First-principles data

We ran r²SCAN+rVV10 on the etch step (*Si)(*SiH)SiF2 + H2O(g) → (*SiH)SiF2(OH) + *SiH (H2O breaking the Si-Si back bond; once the site has reacted with 1 HF) on Si(110), with one H on each top Si atom (1.25 nm² cell) (remark: this method missed its lab check on barriers; a higher saddle may lie on the way) and found that its activation energy from the adsorbed state is 0.84 eV, its transition state energy ETS referenced to the free reactants is 0.59 eV and its reverse activation barrier is 2.18 eV.
We ran rev-vdW-DF2//r²SCAN+rVV10 on the reaction O-H* + HfCp2Cl2 → O-Hf(C5H5)Cl2* + CpH (HfCp2Cl2 = dichlorobis(cyclopentadienyl)hafnium) on Cu2O(100) with 5.6 bridging OH per nm² (a model of copper's native oxide) (1.43 nm² cell) (remark: r2SCAN+rVV10 missed its lab check on barriers) and found that its activation barrier from the adsorbed state is 1.30 eV and its ΔETS (vs. separated reactants) is 0.36 eV.
When the reaction O-H* + ZrCp(NMe2)3 → O-Zr(C5H5)(NMe2)2* + HNMe2 (first ligand exchange) on alpha-cristobalite SiO2 (101) surface, single silanol coverage 4.9 /nm² (1.63 nm² simulation cell) is calculated with ωB97M-V//r²SCAN+rVV10 (remark: r2SCAN+rVV10 missed its lab check on barriers; a barrierless path may exist; a higher saddle may lie on the way; the saddle covers only a later part of the step), the activation energy from the start of the reaction path is 0.16 eV, the relative energy of the transition state (zero = separated reactants) is -1.20 eV, the reverse activation energy from the adsorbed products is 0.39 eV and the overall energy barrier including desorption (largest rise from any state to a later one) is 0.16 eV.
When the reaction O-H* + MoO2Br2 → O-MoOBr2(OH)* on amorphous HfO2 surface with an OH density of 6.7 nm⁻² (1.19 nm² periodic slab model) is calculated with HSE06-D3(BJ)//r²SCAN+rVV10 (remark: r2SCAN+rVV10 missed its lab check on barriers; one patch of a glass that a learned potential made), the activation barrier from the adsorbed state is 0.34 eV and the ΔETS (vs. separated reactants) is -1.72 eV.
We ran r²SCAN+rVV10 on the reaction Mo(CO)5* + H2 → Mo(CO)5(H2) (which leaves the surface) on Mo(CO)6-treated amorphous Ta2O5 (4.7 OH/nm², Mo(CO)5 adsorbed, CO released) (1.27 nm² periodic slab model) (remark: not checked against measurements; one patch of a glass that a learned potential made; the slab has a lower form) and found that its activation barrier from the adsorbed state is 0.78 eV, its ΔETS (vs. separated reactants) is 0.66 eV, its reaction energy to the adsorbed products, relative to the separated reactants is 0.27 eV, its E(separated products) − E(separated reactants) is 1.06 eV and its product desorption energy is 0.79 eV.
We ran RPBE//r²SCAN+rVV10 on the etch step (*C)3SiH + H2O(g) → (*C)3Si(OH) + H2(g) (H2O replacing H) on H-covered 4H-SiC(0001) with one adatom bound to each topmost Si (lateral cell size: 0.98 nm²) (remark: r2SCAN+rVV10 missed its lab check on barriers; on the hexagonally stacked one of this polytype's two terraces) and found that its activation energy from the adsorbed state is 2.00 eV, its transition state energy ETS referenced to the free reactants is 2.02 eV and its reverse activation energy relative to the adsorbed products is 2.63 eV.
When the etch step Cl2(g) → Cl (on 1 As) + Cl (on 1 Ga) (Cl2 breaking its Cl-Cl bond) on clean GaAs(110) slab (in-plane supercell area: 1.35 nm2) is calculated with HSE06-D3(BJ)//r²SCAN+rVV10 (remark: not checked against measurements; a barrierless path may exist), the activation energy from the initial state is 0.08 eV, the apparent activation barrier relative to the separated reactants is -0.43 eV and the reverse activation barrier, Ea,rev is 2.48 eV.
We ran rev-vdW-DF2//r²SCAN+rVV10 on the reaction RuO4 → RuO4* (in which the surface's N-Si bond parts) on amorphous Si3N4 functionalized with fluorine at 4.3 atoms/nm² and NH at 4.3 groups/nm² (1.16 nm² periodic slab model) (remark: r2SCAN+rVV10 missed its lab check on barriers; its edge-sharing tetrahedra may be unusually reactive; one patch of a glass that a learned potential made; the slab has a lower form) and found that its activation barrier from the adsorbed state is 1.05 eV and its ΔETS (vs. separated reactants) is 0.58 eV.
We ran r²SCAN+rVV10 on the reaction [CH2O3S]H* + RuO4 → [CH2O3S]ORuO2(OH)* at a full inhibitor layer of methanesulfonic acid (bound by MeSO3H → CH3SO3* + ½ H2; 5.7 per nm²) on bare Ru(0001) (1.57 nm² cell) (remark: not checked against measurements; the adsorbed precursor is ionized, so this holds only at about one per cell) and found that its activation barrier from the adsorbed state is 1.31 eV.
We ran HSE06-D3(BJ)//r²SCAN+rVV10 with a ωB97M-V cluster correction on the reaction H(g) + Cl* → HCl(g) (abstraction by a radical) at a surface Ge atom next to Ge on Cl/Si(001)-(2×1) (2.36 nm² simulation cell) (remark: r2SCAN+rVV10 missed its lab check on barriers) and found that its activation energy from the adsorbed state is 0.25 eV, its relative energy of the transition state (zero = separated reactants) is 0.26 eV, its reverse activation energy from the adsorbed products is 1.44 eV and its overall energy barrier including desorption (largest rise from any state to a later one) is 0.28 eV.
When the reaction SiMe3(NMe2) → C5H14NSi* + H* (by C-H scission, with the H going to the surface's N; SiMe3(NMe2) = (dimethylamino)trimethylsilane) on TiN(100) (clean surface) (1.16 nm² periodic slab model) is calculated with r²SCAN+rVV10 (remark: this method missed its lab check on barriers), the activation barrier from the adsorbed state is 1.10 eV and the ΔETS (vs. separated reactants) is -0.11 eV.
We ran r²SCAN+rVV10 on the etch step NF3(g) → F (on 1 Ir) + NF2 (on 1 Ir) (NF3 breaking its N-F bond) on clean IrO2(110) slab (in-plane supercell area: 1.20 nm2) (remark: not checked against measurements; no saddle was found; the barrier from the intact adsorbed state is unknown) and found that its activation energy from the initial state is 0.00 eV.